DFT results

According to DFT-HSE06, orthorhombic CsTlPdSe$_{2}$ (Imm2, no. 44) has a formation energy per atom of -0.74 eV per atom.

According to PBEsol+DMFT, CrV2C (Cmcm) has a largest paramagnetic-state d-shell local moment at long times of 0.234 μ_B, a maximum short-time (τ = 0) d-shell moment of 1.954 μ_B and a quasiparticle mass renormalization of 1.247.

At the DFT-PBEsol level, hexagonal Ti$_{4}$GeB$_{2}$P (P$\bar{6}$m2, no. 187) shows a volume per atom of 13.5 Å³ per atom.

According to PBEsol+DMFT, tetragonal Li$_{4}$Ni (I4/mmm, no. 139) has a largest paramagnetic-state d-shell local moment at long times of 0.211 μ_B, a maximum short-time (τ = 0) d-shell moment of 0.937 μ_B and a quasiparticle mass renormalization of 1.420.

At the optPBE-vdW level, Ga4TeSeS2 (P3m1) (1 + 1 superlattice) shows an electron effective mass of 0.16 m₀.

At the rVV10 level, an atomically thin sheet of CaMgSbI (180°-twisted bilayer, I-on-Ca stacking) shows an ionisation energy of 5.22 eV.

At the DFT-PBEsol level, BaSSeSr2Te (P1) (2 + 2 superlattice) shows a hole effective mass (harmonic mean over directions) of 0.466 m₀.

At the DFT-r2SCAN level, hexagonal MgPtAl (P6$_{3}$/mmc, no. 194) shows a mass density of 8.567 g/cc, an average nearest-neighbor distance of 2.643 Å, an a-axis length of 4.394 Å, a lattice constant c of 5.712 Å and a mean nearest-neighbour (NN) distance of aluminum for a coordination number of 3 of 2.537 Å.

At the HSE06+D3 level, orthorhombic TiBr$_{2}$I$_{2}$ (Cmmm, no. 65) shows an a-axis length of 8.602 Å, a b-axis length of 10.01 Å, a lattice constant c of 3.925 Å, a mass density of 4.536 g/cc, an average nearest-neighbor distance of 2.554 Å and an avg. NN distance (Br) of 2.395 Å.

According to DFT-r2SCAN, NiAs-type AlP has a N(E) within ~0.4 eV of E$_{F}$ of 0.152 states/eV per atom, a Hill shear modulus of 55.46 GPa, a VRH-averaged elastic modulus E of 143.1 GPa, a c$_{11}$ of 198.8 GPa, a c$_{12}$ of 74.56 GPa and a c$_{13}$ of 63.05 GPa.

At the DFT-r2SCAN level, BeCd2SSe2 (Imm2) shows a volume per atom of 23.4 Å³ per atom.

According to AK13, monoclinic MgSnN$_{2}$ (Cm, no. 8) (remark: doubtful) has a hole effective mass (harmonic mean over directions) of 1.776 m₀.